{"compound": "LaRh₃Si₂", "space_group": "Imma", "system": "r²SCAN geometry, c < a < b setting", "method": "HSE06 + Boltzmann transport with a constant relaxation time", "remark": "the same calculation in r2SCAN missed its lab check on Hall coefficients for a constant mean free path; so anisotropic that a polycrystal's value can lie far from the mean", "ordinary Hall coefficient R_0 at 295 K in a weak field parallel to a (negative for electron-like carriers) [×10⁻¹⁰ m³/C]": 6.86, "normal Hall coefficient at 295 K (low field along b, negative for n-type conduction) [×10⁻¹⁰ m³/C]": 25.2, "ordinary weak-field Hall coefficient at 295 K with the field along the c axis (negative for electron-like carriers) [×10⁻¹⁰ m³/C]": 25.9, "ordinary ⟨R_H⟩ (295 K, B → 0, orientation average) [×10⁻¹⁰ m³/C]": 19.3}
{"compound": "CuLuSb₂", "space_group": "P4/nmm", "system": "r2SCAN-relaxed structure", "method": "LAK + Boltzmann transport with a constant relaxation time", "remark": "the same calculation in r2SCAN missed its lab check on Hall coefficients for a constant mean free path; the mean Hall coefficient's sign depends on the scattering that is assumed; so anisotropic that a polycrystal's value can lie far from the mean", "ordinary Hall coefficient R_0 at 295 K in a weak field parallel to a (negative for electron-like carriers) [×10⁻¹⁰ m³/C]": -4.04, "ordinary weak-field Hall coefficient at 295 K with the field along the c axis (negative for electron-like carriers) [×10⁻¹⁰ m³/C]": 0.661, "ordinary ⟨R_H⟩ (295 K, B → 0, orientation average) [×10⁻¹⁰ m³/C]": -2.47}
{"compound": "kotulskite (palladium monotelluride)", "method": "PBEsol + Boltzmann transport with electron-phonon scattering", "remark": "the same calculation in r2SCAN missed its lab check on Hall coefficients for a constant mean free path; may not be converged", "ordinary Hall coefficient R_0 at 295 K in a weak field parallel to a (negative for electron-like carriers) [×10⁻¹⁰ m³/C]": 1.16, "ordinary weak-field Hall coefficient at 295 K with the field along the c axis (negative for electron-like carriers) [×10⁻¹⁰ m³/C]": -1.74, "ordinary ⟨R_H⟩ (295 K, B → 0, orientation average) [×10⁻¹⁰ m³/C]": 0.193, "lattice-scattering-limited Hall mobility at 295 K based on averages over directions [cm²/(V s)]": 0.81}
{"compound": "In₂LiRu", "space_group": "Fm-3m", "system": "r2SCAN-relaxed structure", "method": "r2SCAN + Boltzmann transport with a constant relaxation time", "remark": "this method missed its lab check on Hall coefficients for a constant mean free path; the mean Hall coefficient's sign depends on the scattering that is assumed", "ordinary R_H (295 K, B → 0) [×10⁻¹⁰ m³/C]": 0.714}
{"compound": "AgBi₆S₉", "space_group": "C2/m", "system": "r2SCAN-optimized geometry with lattice parameters b < a < c", "method": "r2SCAN + Boltzmann transport with a constant mean free path", "remark": "this method missed its lab check; without dispersion, so weakly bound layers or chains may lie too far apart; a component's sign depends on the scattering that is assumed; so anisotropic that a polycrystal's value can lie far from the mean; numerically unsure, as it hardly conducts in one direction", "ordinary ⟨R_H⟩ (295 K, B → 0, orientation average) [×10⁻¹⁰ m³/C]": -74.4}
{"compound": "D022 Al₃Hf", "system": "r2SCAN-relaxed structure", "method": "HSE06 + Boltzmann transport with a constant mean free path", "remark": "the same calculation in r2SCAN missed its lab check; a component's sign depends on the scattering that is assumed", "ordinary Hall coefficient R_0 at 295 K in a weak field parallel to a (negative for electron-like carriers) [×10⁻¹⁰ m³/C]": 2.26, "ordinary weak-field Hall coefficient at 295 K with the field along the c axis (negative for electron-like carriers) [×10⁻¹⁰ m³/C]": 2.62, "ordinary ⟨R_H⟩ (295 K, B → 0, orientation average) [×10⁻¹⁰ m³/C]": 2.38}
{"compound": "RhSb", "space_group": "Pnma", "system": "r2SCAN structure, axes b < a < c", "method": "LAK + Boltzmann transport with a constant relaxation time", "remark": "the same calculation in r2SCAN missed its lab check on Hall coefficients for a constant mean free path; the mean Hall coefficient's sign depends on the scattering that is assumed", "ordinary Hall coefficient R_0 at 295 K in a weak field parallel to a (negative for electron-like carriers) [×10⁻¹⁰ m³/C]": 3.30, "normal Hall coefficient at 295 K (low field along b, negative for n-type conduction) [×10⁻¹⁰ m³/C]": -4.72, "ordinary weak-field Hall coefficient at 295 K with the field along the c axis (negative for electron-like carriers) [×10⁻¹⁰ m³/C]": 6.63, "ordinary ⟨R_H⟩ (295 K, B → 0, orientation average) [×10⁻¹⁰ m³/C]": 1.73}
{"compound": "Li2Pd3B", "space_group": "P4332", "system": "r2SCAN structure", "method": "PBEsol + Boltzmann transport with a constant mean free path", "remark": "the same calculation in r2SCAN missed its lab check", "ordinary R_H (295 K, B → 0) [×10⁻¹⁰ m³/C]": -5.47}